Simulation summary

rhombohedral TiNb3C2N2 (space group R3m) (+3% uniaxial strain along [11-20], other dimensions held) was studied in PET-OMat-S (machine-learned potential), where its E_strain equals 13.40 meV/atom and its applied uniaxial stress (σ > 0 for tension) equals 12.55 GPa.
wolframite-type MgWO4 (space group P2/c) (-1% biaxial strain in the (010) plane) was studied in DFT (r2SCAN), where its E_strain equals 2.203 meV/atom and its mean in-plane stress σ∥ (positive = tensile) equals -2.954 GPa.
Zr2CSn MAX phase (+1.6% uniaxial strain along [11-20]) was studied in PET-MAD-S 1.6 (machine-learned potential), where its E_strain equals 2.545 meV/atom and its applied uniaxial stress (σ > 0 for tension) equals 2.821 GPa.
Gd2CuO4 (space group I4/mmm) (-3% biaxial strain in the (001) plane) was studied in MACE-MPA-0 (machine-learned potential), where its E_strain equals 29.24 meV/atom and its mean in-plane stress σ∥ (positive = tensile) equals -12.50 GPa.
rhombohedral ordered Sn0.2Ge0.1Si0.7 (space group R3m) (+3% biaxial strain in the (0001) plane) was studied in PET-OMAD-S (machine-learned potential), where its E_strain equals 18.05 meV/atom and its mean in-plane stress σ∥ (positive = tensile) equals 4.012 GPa.
α-AlAsO4 (+3% biaxial strain in the (0001) plane) was studied in SevenNet-l3i5+D3(BJ) (machine-learned potential), where its E_strain equals 4.683 meV/atom and its mean in-plane stress σ∥ (positive = tensile) equals 1.731 GPa.
Within MACE-MPA-0 (machine-learned potential), tetragonal ordered Hf0.5Ti0.5O2 (space group I-4m2) (+3% uniaxial strain along [001]) is found to have an E_strain of 4.688 meV/atom and an applied uniaxial stress (σ > 0 for tension) of 3.804 GPa.
Within r2SCAN+rVV10, orthorhombic BN (space group Fmm2) (-1.2% biaxial strain in the (010) plane) is found to have an E_strain of 9.489 meV/atom and a mean in-plane stress σ∥ (positive = tensile) of -14.32 GPa.
tetragonal CoPt2Si6 (space group I4/mmm) (+2.25% shear strain between [100] and [001]) was studied in SevenNet-l3i5 (machine-learned potential), where its E_strain equals 0.773 meV/atom and its shear stress τ equals 0.744 GPa.
LuTiO3Cl (space group C2/m) (-1.6% biaxial strain in the (010) plane) was studied in PET-MAD-S 1.6 (machine-learned potential), where its E_strain equals 3.676 meV/atom and its mean in-plane stress σ∥ (positive = tensile) equals -2.594 GPa.
Fe9PtPdNi (space group Amm2) (-3% biaxial strain in the (100) plane) was studied in EAM (force field), where its E_strain equals 6.026 meV/atom and its mean in-plane stress σ∥ (positive = tensile) equals -3.120 GPa.
Pu2C3-type Y2C3 (-1.5% uniaxial strain along [111]) was studied in PET-OMat-S (machine-learned potential), where its E_strain equals -0.011 meV/atom and its applied uniaxial stress (σ > 0 for tension) equals -1.806 GPa.
Ag (-2% uniaxial strain along [001]) was studied in PET-OMat-S (machine-learned potential), where its E_strain equals 0.578 meV/atom and its applied uniaxial stress (σ > 0 for tension) equals -0.515 GPa.
InGaAl2Se6 (space group R3) (+1.12% shear strain between [0001] and [1-100]) was studied in PET-OMat-S (machine-learned potential), where its E_strain equals 0.146 meV/atom and its shear stress τ equals 0.198 GPa.
orthorhombic TaVO5 (space group Pmn21) (+1.6% biaxial strain in the (010) plane) was studied in WC, where its E_strain equals 6.721 meV/atom and its mean in-plane stress σ∥ (positive = tensile) equals 4.941 GPa.
MgAgAs-type ScAuSn (+3% uniaxial strain along [001]) was studied in DFT (r2SCAN), where its E_strain equals 6.008 meV/atom and its applied uniaxial stress (σ > 0 for tension) equals 2.824 GPa.
A nanosheet of TaSnS4 (-1.5% uniaxial strain in its plane, at right angles to a shortest lattice vector) was studied in CHGNet 0.3.0 (machine-learned potential), where its E_strain equals 0.782 meV/atom and its 2D uniaxial stress σ (positive in tension) equals -0.375 N/m.
Within PET-OMat-S (machine-learned potential), a nanosheet of GeSb2Te4 (+4% uniaxial strain along a shortest lattice vector) is found to have an E_strain of 5.913 meV/atom and a 2D uniaxial stress σ (positive in tension) of 2.056 N/m.
tetragonal LaTeCl (space group P4/nmm) (-3.6% uniaxial strain along [110]) was studied in DFT (r2SCAN), where its E_strain equals 12.66 meV/atom and its applied uniaxial stress (σ > 0 for tension) equals -4.029 GPa.
monoclinic ordered GaP0.25As0.25Sb0.5 (space group Cm) (-3% biaxial strain in the (001) plane, other dimensions held) was studied in MACE-MPA-0 (machine-learned potential), where its E_strain equals 20.64 meV/atom and its mean in-plane stress σ∥ (positive = tensile) equals -4.599 GPa.
Within PET-OMAD-S (machine-learned potential), orthorhombic Cs2Te3 (space group Cmc21) (+0.75% shear strain between [100] and [010]) is found to have an E_strain of 0.054 meV/atom and a shear stress τ of 0.053 GPa.
wurtzite CdO (+2% biaxial strain in the (11-20) plane) was studied in DFT-PBEsol, where its E_strain equals 3.068 meV/atom and its mean in-plane stress σ∥ (positive = tensile) equals 1.700 GPa.
trigonal In6P3As2Sb (space group P3m1) (-0.5% biaxial strain in the (0001) plane) was studied in PW91, where its E_strain equals 0.409 meV/atom and its mean in-plane stress σ∥ (positive = tensile) equals -0.567 GPa.
tetragonal SrTiO3 (space group P4mm) (-0.8% biaxial strain in the (001) plane) was studied in MACE-MPA-0 (machine-learned potential), where its E_strain equals 1.532 meV/atom and its mean in-plane stress σ∥ (positive = tensile) equals -2.495 GPa.
Within PBE+D3, hexagonal RbC8 (space group P6/mmm) (-2% biaxial strain in the (0001) plane) (remark: doubtful) is found to have an E_strain of 23.01 meV/atom.
orthorhombic ordered PbZr0.5Hf0.5O3 (space group Pmm2) (+1.6% uniaxial strain along [001], other dimensions held) was studied in CHGNet 0.3.0 (machine-learned potential), where its E_strain equals 1.369 meV/atom and its applied uniaxial stress (σ > 0 for tension) equals 1.688 GPa.
monoclinic Mg3Cd4SeTe6 (space group Cm) (-2% biaxial strain in the (001) plane) was studied in DFT-PBEsol, where its E_strain equals 4.294 meV/atom and its mean in-plane stress σ∥ (positive = tensile) equals -1.007 GPa.
rhombohedral Co2Ni2Cu (space group R3m) (+1.5% biaxial strain in the (0001) plane, other dimensions held) was studied in PET-OMat-S (machine-learned potential), where its E_strain equals 6.713 meV/atom and its mean in-plane stress σ∥ (positive = tensile) equals 6.290 GPa.
Within PET-MAD-S 1.6 (machine-learned potential), monoclinic TaNO (space group C2/m) (+0.75% shear strain between [001] and [010]) is found to have an E_strain of 0.115 meV/atom and a shear stress τ of 0.396 GPa.
hexagonal WN (space group P63mc) (+4.5% biaxial strain in the (0001) plane, other dimensions held) was studied in PET-OMAD-S (machine-learned potential), where its E_strain equals 68.70 meV/atom and its mean in-plane stress σ∥ (positive = tensile) equals 20.23 GPa.
A nanosheet of HgGeTe2 (+1.2% biaxial strain in its plane) was studied in CHGNet 0.3.0 (machine-learned potential), where its E_strain equals 0.445 meV/atom and its average in-plane stress (tensile positive) equals 0.144 N/m.
Within DFT-PBE, Ti7NiSi8 (space group Cm) (-1.5% biaxial strain in the (001) plane) is found to have an E_strain of 4.694 meV/atom and a mean in-plane stress σ∥ (positive = tensile) of -3.427 GPa.